Calculated properties

With GGA-PBE, we obtain for Cu a density of states N(E) averaged over approximately EF ± 0.2 eV of 0.295 states/eV per atom and a Fermi velocity averaged over the Fermi surface of 11.18 10⁵ m/s.

Calculations on Cd4SnSiO8 (space group I-4) (-1.5% uniaxial strain along [001]) with GGA-PBEsol yield a volume of 14.4 Å3/atom.